Simulation summary

Crystal & Space group & System & Theory & Remark & Magnetic moment [μB/atom] \\
\hline
Cr2Sb2Ga2O9 & Pbam & - & r²SCAN & - & 0.00 \\
Mn3Fe3Ge2 & R-3m & - & GGA-PBE & doubtful & 0.63 \\
CoAu2Ag & C2/m & -0.8% uniaxial strain along [100] & GGA-PBEsol & - & 0.43 \\
MnZnSe2 & Cm & - & PBEsol+U & - & 0.00 \\
W3ReSe8 & P-6m2 & - & DFT-LDA & - & 0.00 \\
MnZnPI & Cm & +1.5% biaxial strain in the (010) plane & BLYP & - & 0.00 \\
TlGe3VO9 & P-6c2 & - & r²SCAN & - & 0.00 \\
YMn2O4 & C2/c & +2% biaxial strain in the (001) plane & PW91 & not the ground state & 1.29 \\
Fe2Co3Ni3 & R-3m & - & GGA-PBE & - & 1.58 \\
MnFe & Pm-3m & - & PW91 & - & 1.47 \\
Ba2TaRuO6 & P4/mmm & - & DFT-LDA & - & 0.04 \\
Fe6GaSn & P4/mmm & at 15 GPa & GGA-PBEsol & - & 1.65 \\
TiTaCo6 & P4/mmm & +3% biaxial strain in the (100) plane & GGA-PBEsol & - & 0.56 \\
V3GeSe8 & - & two-dimensional structure, +2.4% biaxial strain in its plane & DFT-LDA & - & 0.00 \\
Fe4C & Pm-3m & spins ferromagnetic & GGA-PBE & - & 1.64 \\
Li4TaCo3O8 & R-3m & -4.5% uniaxial strain along [0001] & r2SCAN+rVV10 & - & 0.62 \\